crystal, symmetry, system, functional, remark, result
GdPtSi, I41md, -, SevenNet-l3i5 (machine-learned potential), -, formation energy from the elements -1.17 eV per atom
Au4ScCa, -, "slab cut parallel to the (110) plane, t ≈ 10 Å, outermost Au atoms replaced with Cu", PBEsol, -, work function φ 3.29 eV
Ni7Ge4, P-6m2, "neutral Ge vacancy (10-fold site), 33-atom cell", MVS, -, D(E) averaged from about 0.4 eV below to about 0.4 eV above E_F 0.617 states/eV per atom
Ti6CO2, "P-31m, No. 162", "neutral missing O atom, 27-atom host supercell", PBEsol+DMFT, -, largest persistent d-electron local moment in the paramagnet 0.140 μB; maximum instantaneous local moment of a d shell 1.617 μB
Mo2WTaSe8, "Cm, No. 8", "Sb-for-Mo substitution (site 1 of 2), 1 of 4 replaced", rVV10, -, substitutional energy 3.96 eV
Ga2PtRhTi2, "P-6m2, No. 187", -, OFR2, -, D(E) averaged from about 0.4 eV below to about 0.4 eV above E_F 0.611 states/eV per atom
Zn2CdSeTe2, "I-4m2, No. 119", -, r2SCAN+D4, -, average volume per atom 28.2 Å3/atom
Co4Fe, "P-6m2, No. 187", -, EAM (force field), -, bulk modulus B 175 GPa
rhombohedral TaBiBa2O6, -, "Re-for-Ta substitution, 1 of 4 replaced", r2SCAN+rVV10, -, total spin magnetic moment of the cell 2 μB; maximum site-projected spin moment 1.100 μB
AlInZrHf, "P4mm, No. 99", "Ge-for-Al substitution, 1 of 8 replaced", r2SCAN, -, D(E) averaged from about 0.4 eV below to about 0.4 eV above E_F 0.605 states/eV per atom
Bi4Pt3Te2, "P31m, No. 157", "I-for-Te substitution, 1 of 6 replaced", r2SCAN, -, substitutional energy 0.27 eV
Fe2CoPdNi2, C2/m, "(100) surface, 7.5 Å film", r2SCAN, -, E_surf 2.07 J/m^2
CuAuF6, "R-3, No. 148", "Zn-for-Au substitution, 1 of 4 replaced", LDA+U, -, total spin magnetic moment of the cell 2.926 μB; maximum site-projected spin moment 0.717 μB
SnTe2, P-3m1, "neutral Te interstitial, 27-atom cell", MS0, "doubtful: the cell, or its vacuum, may be too small for this result", D(E) averaged from about 0.4 eV below to about 0.4 eV above E_F 0.519 states/eV per atom
InGaAl2N3P, Cm, -, HSE06, -, theoretical energy gap 0.59 eV
Zn2Ag6Au, "C2/m, No. 12", "(001) face, thickness t = 9.5 Å", PET-OMat-S (machine-learned potential), -, E_surf 0.83 J/m^2